First-principles data

| compound | symmetry | functional | result |
|---|---|---|---|
| Ba8IrPt3 | R-3m | r²SCAN+rVV10 | spectral position of the reflectivity minimum 460 nm; reflectance at the dip 25 % |
| Y12Fe6Ga | Im-3 | r²SCAN | B$_{0}$ 54 GPa |
| monoclinic SnGaZr$_{2}$ | No. 11 | r²SCAN | atomic volume 21.1 Å3/atom |
| MgAu3 | I4/mmm | r²SCAN | Au-5d N(E$_{F}$) per eV per Au atom 0.064 |
| Pd5Cu2Si | Pbam | r²SCAN | nearest-neighbour bond length d(Pd–Si) 2.38 Å; nearest-neighbour bond length d(Pd–Cu) 2.57 Å |
| CsK(OH)I | P21/m | r²SCAN+rVV10 | 1s orbital population per H atom (occupied states) 0.3; barycentre of the filled part of the H 1s band referenced to the valence band edge E$_{v}$ -4.05 eV; 5p orbital population per I atom (occupied states) 5.7; barycentre of the filled part of the I 5p band referenced to the valence band edge E$_{v}$ -0.95 eV |
| monoclinic NiTa$_{2}$S$_{6}$ | No. 12 | r²SCAN+rVV10 | Ta NQCC (absolute value) 1091 MHz; Ta NQR frequency ν$_{NQR}$ (highest line) 227 MHz |
| orthorhombic C$_{5}$H$_{5}$CuN$_{3}$O$_{5}$ | No. 62 | r²SCAN+rVV10 | Pugh's ratio B/G 3.08; longitudinal sound velocity 4.69 km/s; speed of sound (transverse waves) 2.23 km/s; average speed of sound 2.51 km/s; Debye temperature 348 K; theoretical minimum κ$_{L}$ 1.1 W/m·K |
| tetragonal MoMg$_{2}$O$_{4}$ | No. 91 | r²SCAN+U | slope of E$_{g}$ versus pressure -7.6 meV/GPa; computed band gap volume deformation potential 1.15 eV; computed direct band gap deformation potential ∂E$_{g}$,dir/∂ln V 1.14 eV; logarithmic volume derivative of the magnetic moment 0.31; incompressibility K 151 GPa |
| hexagonal Mo$_{3}$WSe$_{2}$S$_{6}$ | No. 187 | r²SCAN+rVV10 | electron DOS effective mass 2.6 m_e; effective density of states for electrons at T = 300 K 1.1e+20 cm^-3; gap to the next-higher conduction band 0.00 eV; m$_{h}$ 0.83 m_e; density of states effective mass of holes 1.6 m_e; valence band effective density of states N$_{v}$ at 300 K 5.3e+19 cm^-3 |
| orthorhombic NiSc$_{2}$B$_{6}$ | No. 55 | r²SCAN | interband part of Im ε(ω) at a photon energy of 0.5 eV 78; interband part of Im ε(ω) at a photon energy of 0.75 eV 38; interband part of Im ε(ω) at a photon energy of 1 eV 20; interband part of Im ε(ω) at a photon energy of 1.25 eV 18; interband part of Im ε(ω) at a photon energy of 1.5 eV 16; interband part of Im ε(ω) at a photon energy of 2 eV 14 |
| cubic GaMn$_{5}$S$_{8}$ | No. 216 | r²SCAN | CIE L* 57; a* -9; colour coordinate b* -5; colour coordinate C* (CIELAB) 10 |
| CeCoGa5 | P4/mmm | r²SCAN | atomic volume 17.7 Å3/atom |
| monoclinic Ba$_{4}$SbI$_{3}$ | No. 13 | r²SCAN+rVV10 | average Ba Bader charge 1.24 e; average Sb Bader charge -1.96 e; average I Bader charge -0.99 e |
| hexagonal BiZr$_{4}$SbAs$_{2}$ | No. 187 | r²SCAN | interband part of Im ε(ω) at a photon energy of 0.5 eV 54; interband part of Im ε(ω) at a photon energy of 0.75 eV 40; interband part of Im ε(ω) at a photon energy of 1 eV 32; interband part of Im ε(ω) at a photon energy of 1.25 eV 28; interband part of Im ε(ω) at a photon energy of 1.5 eV 20; interband part of Im ε(ω) at a photon energy of 2 eV 17 |
| tetragonal Al$_{12}$MgSc$_{3}$ | No. 123 | r²SCAN | CIE L* 86; a* -3; colour coordinate b* 1; colour coordinate C* (CIELAB) 3 |